compound & space group & case & theory & result \\
\hline
YGaF$_6$ & No. 225 & - & DFT (r2SCAN) & polycrystalline Poisson's ratio ν (Hill average) 0.319; aggregate compressional wave velocity V$_P$ 6.741 km s⁻¹; S-wave velocity of the polycrystalline material 3.478 km s⁻¹; θ$_D$ from the mean sound velocity 453.2 K \\
NaSrSb & No. 194 & +1% uniaxial strain along [1-100] & PET-MAD-S 1.6 (machine-learned potential) & atomic volume 31.7 Å³ per atom \\
CdMnOS & No. 59 & spins up-up-down-down & OFR2 & density of states within about 0.4 eV of the Fermi energy 0.376 states/eV per atom; maximum spin magnetic moment on a single atom 3.956 Bohr magnetons; energy relative to the ferromagnetically initialized state 11.76 meV per Mn atom \\
FeGe$_2$F$_6$ & No. 2 & - & vdW-DF-C09 & maximum spin magnetic moment on a single atom 3.647 Bohr magnetons \\